Computed values

harmonic transition-state theory on rev-vdW-DF2 gives AlClI3(a) → AlClI2(a) + I(a) on CoAl(110)-Al/Co (remark: this method missed its lab check on barriers; an adsorbate has partly split; the saddle is mainly another motion than the bond's breaking) a log10 of the site-normalized backward rate constant in s⁻¹ at unit coverages, 300 °C of -3.2. harmonic transition-state theory on rev-vdW-DF2 gives the reaction chain-C6* → 2 CCC* on Si-terminated tetragonal MoSi2(112) (chain-C6: a chain of bare carbon atoms) (remark: this method missed its lab check on barriers; the surface itself rearranges) a log10 of the site-normalized backward rate constant in s⁻¹ at unit coverages, 300 °C of -5.6. harmonic transition-state theory on r2SCAN+rVV10//rev-vdW-DF2 predicts that the surface reaction Si2H6_ads → SiH3SiH2_ads + H_ads on single-crystal Cu(111) (remark: the same calculation in rev-vdW-DF2 missed its lab check on barriers; it probably has a faster way to split) has a log10 of the site-normalized backward rate constant in s⁻¹ at unit coverages, 300 °C of 10.6 and a log10 of the reactive sticking probability at 300 °C of 0.0. harmonic transition-state theory on r2SCAN+rVV10//rev-vdW-DF2 predicts that SiH3I_ads → SiH2I_ads + H_ads on silicon-terminated NbSi2(10-12) (remark: the same calculation in rev-vdW-DF2 missed its lab check on barriers; a bond is so stretched that an adsorbate may be little more than its pieces; it probably has a faster way to split; the saddle is mainly another motion than the bond's breaking) has a log10 of the site-normalized backward rate constant in s⁻¹ at unit coverages, 300 °C of -0.3. harmonic transition-state theory on optB88-vdW//rev-vdW-DF2 gives scission of surface-bound Al(CH3)3Cl into surface-bound Al(CH3)2Cl and CH3 on the Al/Sc termination of Al3Sc(111) (remark: the same calculation in rev-vdW-DF2 missed its lab check on barriers) a log10 of the site-normalized backward rate constant in s⁻¹ at unit coverages, 300 °C of 3.7. harmonic transition-state theory on RPBE//rev-vdW-DF2 gives the surface step SiHOC(CH3)(CHC(CH3)(O))* → SiOC(CH3)(CHC(CH3)(O))* + H* on the Rh(211) surface a log10 of the site-normalized backward rate constant in s⁻¹ at unit coverages, 300 °C of 3.5. harmonic transition-state theory on RPBE//rev-vdW-DF2 gives the reaction Ta(CO)* → Ta* + CO* on N-terminated ε-TaN(10-11) (remark: a lower minimum than the products' lies just after the saddle) a log10 of the site-normalized backward rate constant in s⁻¹ at unit coverages, 300 °C of 13.1. harmonic transition-state theory on RPBE//rev-vdW-DF2 predicts that the reaction HCl* → Cl* + H* on Co/Si-terminated CoSi(100) precovered with 8.5 Cl per nm² (1.17 nm² cell) (remark: the surface itself rearranges; the layer rearranges into a higher form than its reference, and a lower one may exist) has a log10 of the site-normalized backward rate constant in s⁻¹ at unit coverages, 300 °C of 10.4. harmonic transition-state theory on RPBE//rev-vdW-DF2 gives the surface step Si2H6* + F* → SiH3SiH2* + HF* on an Mo(110) slab carrying 7.1 preadsorbed F atoms per nm² (1.12 nm² cell) (remark: the layer rearranges into a higher form than its reference, and a lower one may exist; an adsorbed state may be short-lived; an adsorbate has partly split) a log10 of the site-normalized backward rate constant in s⁻¹ at unit coverages, 300 °C of 0.3. harmonic transition-state theory on optB88-vdW//rev-vdW-DF2 predicts that *AlH(CH3)2Cl + *Ti(CH3)Cl2 → *Al(CH3)2Cl + *TiH(CH3)Cl2 on Al-terminated Al3Ti(110) (remark: the same calculation in rev-vdW-DF2 missed its lab check on barriers; an adsorbate has partly split; the program warned about an electronic state; only an estimate, as no saddle converged) has a log10 of the site-normalized backward rate constant in s⁻¹ at unit coverages, 300 °C of 1.4. harmonic transition-state theory on optB88-vdW//rev-vdW-DF2 predicts that RhF* → Rh* + F* on the Si-terminated (011) facet of RhSi (MnP structure type, axes b < a < c) (remark: the same calculation in rev-vdW-DF2 missed its lab check on barriers) has a log10 of the site-normalized backward rate constant in s⁻¹ at unit coverages, 300 °C of 3.6. harmonic transition-state theory on RPBE//rev-vdW-DF2 gives the surface reaction SiH3_ads → SiH2_ads + H_ads on single-crystal Ru(0001) a log10 of the site-normalized backward rate constant in s⁻¹ at unit coverages, 300 °C of 12.2.